Computed values

Within r2SCAN, yttrium on the molybdenum sublattice at the γ_us configuration for (112) slip by 1/2[11-1] in molybdenum (Im-3m) (remark: not checked against measurements) is found to have an E_seg at the site nearest the fault plane, negative for binding of -0.996 eV.
wurtzite GaN with 12.5% Be and 12.5% Si on the cation sublattice (zero stress, one Ga36Be6Si6N48 special quasirandom structure (SQS), single-domain) was studied in LDA (remark: not checked against measurements), where its C11 equals 381 GPa, its C12 equals 135 GPa, its C13 equals 99 GPa, its C33 equals 407 GPa and its C44 equals 103 GPa.
The reaction Mo(CO)6 → Mo(CO)5* + CO on (0001)-oriented 4H-SiC whose topmost Si atoms each carry one OH (in-plane cell area 0.98 nm², pressure of the gas 10 Pa) was studied in transition-state theory on optB88-vdW//r2SCAN+rVV10 (remark: not checked against measurements; on the hexagonally stacked one of this polytype's two terraces), where its E_A (Arrhenius) for volatile product desorption at 250 °C equals 0.12 eV and its log10[k_des(product) (s⁻¹)] at 250 °C equals 12.6.
pseudomorphic Ni/Ag(100) was studied in PBEsol (remark: the same calculation in r2SCAN+rVV10 missed its lab check on wetting), where its per-atom energy of deposited monolayer 1 relative to the unstrained bulk metal (negative if the film wets the substrate) equals 1.27 eV, its formation energy per atom of monolayer 2 relative to the unstrained bulk metal equals -0.09 eV, its formation energy per atom of monolayer 3 relative to the unstrained bulk metal equals 0.14 eV, its difference in surface energy between the 1 ML-covered and clean substrate, film atoms referenced to the bulk metal equals 2.48 J/m2, its energy released per atom on forming the first monolayer from free gas-phase atoms (positive if exothermic) equals 4.18 eV and its energy per atom to bury the first monolayer beneath the top substrate layer equals -0.71 eV.
A Zn atom occupying a Si lattice site in quartz (silicon(IV) oxide) (P3_221) (net spin moment: 0 μB for charge 0, 1 μB for charge -1) was studied in r2SCAN (remark: the spin is unsure), where its total mass-weighted distortion ΔQ (0/-1) equals 11.78 amu^½ Å and its largest single-atom relaxation between charge states 0 and -1 equals 1.17 Å.
A N vacancy in beta-trisilicon tetranitride (P6_3/m) (charge +2, spin 1/2, on the N site with 3 Si at a mean 1.73 Å, about Cs symmetry, nucleus: N with 3 Si at 1.68 to 1.76 Å, 3.79 Å from the atom with the most spin, mean of 2 alike) was studied in HSE06 (remark: this charge is never the stable one), where its ¹⁴N Fermi contact hyperfine constant equals 4.06 MHz, its ¹⁴N anisotropic hyperfine constant b (A∥ = a + 2b) equals 1.13 MHz, its ¹⁴N NQCC equals -2.19 MHz, its electric field gradient asymmetry parameter equals 0.26, its ∫(ρ↑ − ρ↓) dV over the atom's Voronoi cell equals 0.021 electrons and its l = 0 projected spin population in the atom's PAW sphere equals 0.002 electrons.
Within r2SCAN, a Zn atom (neighbours O at 1.86 and 1.89 Å; nearest metal In at 3.01 Å; 1.89 Å from the defect) at an O vacancy (charge +1; the missing O was bonded to 1 In and 3 Zn; nearest metals Zn at 1.9 Å, Zn at 2.5 Å, In at 2.5 Å, Zn at 2.7 Å and Zn at 3.0 Å) in amorphous indium-zinc oxide (1:2 In:Zn) (remark: a learned potential made the glass; this form is never the stable one in HSE06) is found to have a site-projected s spin magnetisation (PAW sphere) of 0.056 electrons, a p-projected spin density integrated over the atomic PAW sphere of 0.049 electrons and a l = 2 spin population in the atom's PAW augmentation sphere of 0.009 electrons.
The reaction [C4H9S]* + HfCl4 → Cl* + [C4H9S]HfCl3 at a full inhibitor layer of butanethiol (bound by BuSH + OH* → C4H9S* + H2O; 2.7 per nm²) on amorphous TiO2 with 4.1 OH per 100 Å² of surface (1.46 nm² of surface per supercell) was studied in HSE06-D3(BJ)//r2SCAN+rVV10 (remark: not checked against measurements; in the adsorbed product the ligand only bridges to the surface; one patch of a glass that a learned potential made), where its adsorbed-product state energy with respect to the isolated reactants equals -1.48 eV.